Calculated properties

HSE06 on r2SCAN+rVV10 geometries gives Ga-substituted m-phase Hf0.5Zr0.5O2 (P21/c) with a Ga cation fraction of 12.5% and a compensating O-vacancy fraction of 3.12% (polar-phase (111) in-plane lattice, ε∥ = +2%, this phase in its lowest-energy epitaxial orientation, single quasirandom Hf14Zr14Ga4O62 supercell) (remark: not checked against measurements; the polar phase is strongly distorted) a highest occupied electronic level measured from that of the polar Pca2_1 film, with energies lined up at the anions of 0.02 eV and an E_CBM − E_CBM(polar Pca21 film), aligned at the anions of -0.05 eV.
HSE06 gives an In atom (bonded to 3 O at 2.15 to 2.45 Å; 1.6 Å from the defect's centre; 0.5 Å into the amorphous In3GaZn2O8 from the interface) at an O vacancy (charge 0; 0.7 Å into the amorphous In3GaZn2O8 from the interface) in a stack of a-HfO2 on a-In3GaZn2O8 (remark: one small model of the interface) a q_In (IAO, ground state) of 0.57 e.
r²SCAN gives an O atom (bonded to 4 In; 2.97 Å from the defect) at interstitial H (charge -1; as a hydroxyl; nearest metals In at 2.6 Å, In at 2.7 Å, In at 2.7 Å, In at 3.0 Å and In at 3.1 Å) in amorphous indium zinc oxide with an atomic In:Zn ratio of 5:1 (remark: not checked against measurements; a learned potential made the glass; it may ionize in a larger cell; metals trap two of the electrons, and in HSE06 such forms are almost never as stable as charge +1; includes a lasting rearrangement of the glass; without the cell's charged background, about 0.2 eV higher per unit of positive charge; with the core hole its sign may differ) an O 1s binding energy shift in the initial-state approximation, relative to the O mean in the pristine film of -0.14 eV and an initial-state chemical shift of the O 1s XPS binding energy from the same atom's defect-free value of -0.43 eV.
PBEsol predicts that the band of the C-C stretch of CH bonded to two C and Mo (mixed with the bend of CH bonded to two C and Mo; the highest in wavenumber of 3 such; one mode per cell) at the reacting site after the step C5H5* → C5H4* + H* (earlier: Cp is adsorbed alone) on uncovered (110) face of molybdenum (1.1 nm² surface cell) (remark: not checked against measurements; the product may have lower forms) has an IR intensity per cell with the field normal to the surface of 0.0 km/mol.
PBEsol gives the band of the antisymmetric C-H stretch of CH3 bonded to Pt (6 modes per cell) at the reacting site after the step Pt(MeCp)Me3 → C9H15Pt* + H* (Pt(MeCp)Me3 dissociates at a C-H bond of the ring's methyl) on O/Ru(0001) at θ = 1/4 ML, hcp hollow sites, (2×2) (1.0 nm² surface cell) (remark: the product may have lower forms) a mean length of the bonds involved in the stretch of 1.102 angstrom.
r²SCAN predicts that an O atom (bonded to 1 In and 2 Ga; 3.34 Å from the defect) at interstitial H (charge -1; as a hydroxyl; nearest metals Zn at 2.4 Å, Ga at 2.4 Å, Ga at 2.4 Å, Ga at 2.5 Å and Ga at 2.7 Å) in a-InGaZnO (In:Ga:Zn = 1:4:1) (remark: such values missed their lab check; a learned potential made the glass; metals trap two of the electrons, and in HSE06 such forms are almost never as stable as charge +1; includes a lasting rearrangement of the glass) has a C_Q(¹⁷O) of 5.52 MHz and a η (EFG) of 0.41.
r2SCAN+rVV10 with HSE06 band edges predicts that a F_i center in AlGaSb2 (space group #115) (ordered compound, μi set to the pure elements) (remark: a lower state may be missing; not checked against measurements) has an energy of defect formation with the Fermi level at the gap centre of -3.32 eV and a favored charge state for the Fermi level at the gap center of -1 e.
RPBE ΔSCF on r2SCAN+rVV10 geometries predicts that an N atom (bonded to 2 C and Zr, and to Ti of the surface; one of 3 alike) of intact adsorbed ZrCp(NMe2)3 on bare (001) surface of C54-TiSi2 (θ = 0.64 nm⁻²) (remark: its lab check passed, but had no case like this; the thin slab distorts; the surface is metastable, as it has a lower form; at best metastable, as a reacted form is lower) has a N 1s core-level binding energy relative to EF (calibrated against one experimental peak) of 398.77 eV.
r2SCAN + T-matrix and Boltzmann transport predicts that Cr on C's site in C (space group Fd-3m) (charge -1, 1 unpaired electron, no free-carrier scattering, 1e20 defects/cm³) (remark: this method missed its lab check on dopants that give free carriers; leaves out scattering by the defect's spin or reorientation; rough, as its electronic state depends on the k-points) has a reduction in lattice thermal conductivity at 300 K of 75 % and an increase in inverse thermal conductivity at 300 K of 1.3 m K/kW.
r2SCAN+rVV10 predicts that the band of the O-H stretch of weakly hydrogen-bonded OH bonded to Hf and Si (one mode per cell) at the reacting site after the step O-Hf(OMe)3* + H2S → O-Hf(OMe)2(SH)* + MeOH (earlier: Hf(OMe)4 monomer binds at O-H and loses OMe as MeOH) on α-cristobalite SiO2(101) with 4.9 single silanols per nm² (1.6 nm² cell) (remark: the product may have lower forms) has a mean length of the bonds involved in the stretch of 0.973 angstrom, a Cartesian IFC between the bonded atoms in the bond direction of 44.9 eV/Å² and a dHB(H···O) of 2.35 angstrom.
LC-ωPBE-D3(BJ)/SMD//B3LYP-D4 predicts that the aqueous cleavage of the Y-O bond of Y(OH)F(H2O)-OY(OH)2(H2O) (a cluster model of Y2O3) by HF with H3O⁺ (3 further explicit waters, etchant at 1 mol/L, its parts already together, a path on which the metal first binds the new group) (remark: this method missed its lab check; includes the metal's uptake of water; the metal may hold too few waters; forms with a further bridge, which can be much lower, were left out) has a free energy of the pre-reaction complex with respect to the isolated reactants at 25 °C of -194.9 kJ mol⁻¹ and a Gibbs energy ΔG of the post-reactive complex relative to the reactants at infinite separation (25 °C) of -192.6 kJ mol⁻¹.
BEEF-vdW on rev-vdW-DF2 geometries gives an ordered monolayer of the carboxylic acid C11H5F17O2 (R-COOH → RCOO* + H*, R = 1H,1H,2H,2H-perfluorodecyl, H* on a surface anion) on bare MgO(100) (2.84 molecules per nm², 1 per cell) (remark: this kind of calculation missed its lab check; such changes were mostly too negative) a Φ_coated − Φ_uncoated (step in E_vac at zero band bending) of 2.19 eV.
binary-encounter-Bethe (BEB) theory on G0W0 levels//ωB97X-D3(BJ) gives gaseous RuCpCl (name: chloro(cyclopentadienyl)ruthenium) (remark: not checked against measurements) a peak total electron-impact ionisation cross-section of 22.0 Å² and a position of the maximum in the electron ionisation cross-section of 71 eV.
HSE06 gives the Si_Ga–C_As pair in cubic AsGa (global-minimum configuration found for each charge state) a lowest principal value of the force dipole tensor at defect charge q = 0 (positive when it dilates the crystal) of -16.2 eV, a P2 (q = 0), elastic dipole tensor eigenvalue with P1 ≤ P2 ≤ P3 (positive for expansion) of -14.7 eV and a largest principal value of the elastic dipole tensor in charge state 0 (positive for lattice expansion) of -14.7 eV.
PBEsol on HSE06 geometries gives the F_O–Ca_Hf pair in monoclinic HfO2 (charge 0, spin 1/2, on the O site with 3 Hf at a mean 2.08 Å, about C1 symmetry, nucleus: Hf with 7 O at 2.04 to 2.24 Å, 3.19 Å from the atom with the most spin) (remark: this charge is never the stable one) a net spin within the atom's Voronoi cell of -0.003 electrons.
rev-vdW-DF2 predicts that subsurface interstitial P under the Pt(111) surface (2.1 P atoms/nm², most stable site 2.15 to 4.3 Å deep) (remark: a whole plane shifted sideways, so it may depend on the slab's size) has a largest atomic displacement in the host lattice of 1.39 angstrom and a lattice distortion energy of the host of 2.72 eV.
harmonic transition-state theory on RPBE//rev-vdW-DF2 gives the elementary step IrCl3* → IrCl2* + Cl* on O-covered Ir(111) with 9.7 preadsorbed O atoms per nm² (supercell area of 1.03 nm²) (remark: the layer rearranges into a higher form than its reference, and a lower one may exist; the search may have missed a lower arrangement of the layer; may be too fast, as any rise to the separated fragments isn't counted) a log10 of the forward rate constant in s⁻¹ at 200 °C of 8.3, a log10 of the forward rate constant in s⁻¹ at 300 °C of 9.2, a log10 of the forward rate constant in s⁻¹ at 400 °C of 9.9 and a log10 of the reactive sticking coefficient at 300 °C, neglecting site blocking by the layer of -2.8.
r²SCAN gives Co diffusion along the coincidence interface of Ru(0001) with β-Si3N4(0001) (lattices matched 25:3 by surface cells, in-plane rotation 30°, Si3N4 lattice strained to fit by 2.6% and 2.6%) (remark: this method missed its lab check; an idealized interface) a solute segregation energy from the preferred site in bulk ruthenium (negative for binding) of -0.69 eV.
r²SCAN predicts that Mn substituting for Si at the 90° Shockley partial in Si (space group #227) (Burgers vector 1/6⟨112⟩, line along ⟨110⟩, glide plane (111), core structure: glide set, with the double-period reconstruction, one defect per 15.4 Å of line) (remark: not checked against measurements) has a charge transition level ε(0/-1) at the dislocation core, relative to the bulk VBM of 0.31 eV, a Fermi level above the bulk VBM at which the defect in the bulk changes between charge states +1 and 0 of 0.17 eV and a Fermi level above the bulk VBM at which the defect in the bulk changes between charge states 0 and -1 of 0.51 eV.
rev-vdW-DF2 predicts that an ordered monolayer of the sulfonic acid C8H18O3S (R-SO3H → RSO3* + ½ H2, R = octyl) on clean Ni(111) single-crystal surface (areal density 3.21 nm⁻², 1-molecule supercell) (remark: not checked against measurements) has an energy change per molecule on reaction of the gas with the uncoated surface (negative if energy is released) of -1.65 eV, a monolayer formation energy per unit area from the uncoated surface and the gas (negative if favourable) of -5.3 eV/nm² and a Φ_bare of 5.36 eV.
LAK ΔSCF on r2SCAN geometries predicts that an N atom (bonded to 1 H at 1.02 Å and 5 Ti at 2.13 to 2.29 Å; bonded to the added H; in the electrode's outer plane against the amorphous HfO2) at interstitial H (1.0 Å outside the electrode's outer plane against the amorphous HfO2) in a stack of a-HfO2 and a-SiO2 between two TiN(001) electrodes (+1.7 O/nm²) (remark: atoms' shifts narrowly missed their lab check; one small model of the interface; the stack has a lower, rebuilt form) has a Fermi-level-referenced N 1s binding energy (calibrated with one measured line) of 397.38 eV and a N 1s XPS peak shift on the binding-energy scale, measured from the mean position inside the defect-free electrode of 0.26 eV.
harmonic transition-state theory on rev-vdW-DF2 gives SiH2Br2* → SiH2Br* + Br* on the Sc/Si-terminated ScSi(010) surface (lattice constants c < a < b) (remark: this method missed its lab check on barriers; an adsorbate has partly split; it probably has a faster way to split; no saddle was found on the path) a log10 of the forward rate constant in s⁻¹ at 200 °C of 13.0, a log10 of the forward rate constant in s⁻¹ at 300 °C of 13.1 and a log10 of the forward rate constant in s⁻¹ at 400 °C of 13.1.
r2SCAN+rVV10 predicts that F-bearing fluorinated hexagonal La2O3(0001), restructured, after 6.7 HF/nm² have adsorbed (1.20 nm² supercell) (remark: a rebuilt layer, which a real surface needn't reach) has a mean Bader charge of lifted surface O bonded to 1 H from the added atoms, before modification of -1.37 e, a ⟨q_Bader⟩ after modification, lifted surface O bonded to 1 added H of -1.29 e, an O–La bond length before modification, averaged over the intact back bonds of raised surface O bonded to 1 added H of 2.379 angstrom and an avg. O–La backbond length, post-modification (intact bonds only, raised surface O with 1 added H attached) of 2.532 angstrom.
r²SCAN gives the bound Cl–vacancy pair, with the vacancy on the Hf site, in B2Hf (space group #191) (chlorine with 4 B and 2 Hf in its coordination shell) a net Bader charge of chlorine of -0.66 e and a Cl Bader volume of 14.3 Å3.
HSE06 gives the V_O–V_O pair in theta-Al2O3 (charge -1, spin 1/2, on the O site with 3 Al at a mean 1.83 Å and the O site with 3 Al at a mean 1.79 Å, about C1 symmetry, nucleus: O with 4 Al at 1.79 to 2.07 Å, 2.07 Å from the atom with the most spin) a site-projected net spin of p character (PAW sphere) of 0.019 electrons.
r2SCAN ΔSCF on HSE06 geometries gives a Zn atom (bonded to 4 O at 1.92 to 2.07 Å; 3.6 Å from the defect's centre; 1.2 Å into the amorphous HfO2 from the interface) at an O vacancy (charge +2; 2.4 Å into the amorphous InGaZnO4 from the interface) in a stack of a-HfO2 on a-InGaZnO4 (remark: atoms' shifts narrowly missed their lab check; one small model of the interface; includes a wider rearrangement of the stack; atoms move off their sites) a Zn 2p core-level shift relative to the same atom in the defect-free structure of 0.38 eV.
r2SCAN with HSE06 band edges predicts that a Cr_i center in α-BeO (remark: a lower state may be missing; a charge may not be stable; a further charge may be stable; the carriers may be the host's own) has a highest stable charge state of 4 e.
LAK on r2SCAN geometries predicts that an In atom (neighbours O at 2.15, 2.17, 2.22 and 2.43 Å; H at 1.73 Å; nearest metal Ga at 3.17 Å; 1.73 Å from the defect) at an O vacancy holding two H (charge 0; as two H on metals; the missing O was bonded to 3 In and 1 Ga; nearest metals Ga at 1.8 Å, In at 2.3 Å, In at 2.4 Å, In at 2.5 Å and In at 3.6 Å) in a-InGaZnO (In:Ga:Zn = 10:1:1) (remark: such values missed their lab check, which had only other elements; a learned potential made the glass; includes a lasting rearrangement of the glass) has a ¹¹⁵In NQCC (C_Q) of -389 MHz and a η (EFG) of 0.83.
LDA predicts that layered hexagonal AlN co-doped with 4.17 cat% Sr and 4.17 cat% Ge, held flat (0 GPa, Al44Sr2Ge2N48 quasirandom supercell, single configuration) (remark: not checked against measurements) has a unit-cell edge length a of 3.313 angstrom and a lattice constant c of 4.186 angstrom.
rev-vdW-DF2 gives the Ti(0001) slab with a single Ni-for-Ti substitution at 4.5 Å depth (remark: magnetic, but relaxed without spin) a perpendicular height of nickel measured from the outermost atoms of the clean surface of -4.55 angstrom, a Ni off-centering distance of 0.03 angstrom, a distance between Ni and the closest Ti atom of 2.72 angstrom, a Bader effective charge of Ni of -1.55 e and a largest atomic displacement in the host lattice of 0.28 angstrom.
r2SCAN+rVV10 gives the reaction Si-H + NH3 → Si-NH2 + H2 of one molecule with one Si-H bond in silicon-rich amorphous SiN:H network in which H makes up 13% of the atoms (Si52N56H16 cell) (at one 1.49 Å bond picked for a low product, with the attacked Si bonded to 1 H, 2 N and 1 Si, and the leaving H to 1 Si) (remark: this method missed its lab check on reaction energies; the glass is a bond-switching model) a ΔG of reaction with the byproduct outgassed at 25 °C, 1 bar per gas of -0.87 eV, a ΔG of reaction with the byproduct outgassed at 400 °C, 1 bar per gas of -0.76 eV and a ΔG of reaction with the byproduct outgassed at 900 °C, 1 bar per gas of -0.68 eV.
r2SCAN with a full core hole gives an O atom (neighbours In at 2.15 Å (which has 5 O), In at 2.16 Å (5 O), In at 2.27 Å (4 O), In at 2.33 Å (6 O); 2.94 Å from the defect) at an O vacancy (charge 0; the missing O was bonded to 3 In; nearest metals In at 1.9 Å, In at 2.0 Å, In at 2.3 Å, In at 2.5 Å and In at 3.4 Å) in In2O3 with an amorphous structure (remark: such values missed their lab check; a learned potential made the glass; it may ionize in a larger cell; includes a lasting rearrangement of the glass) a defect-induced shift of the same atom's O K-edge onset of 0.35 eV and a change in oxygen K-edge X-ray absorption centroid energy from that of the same atom without the defect of -0.08 eV.